Computed values

MgHg2S3 [Cmc21] by evGW0@r2SCAN → theoretical band gap 1.8 eV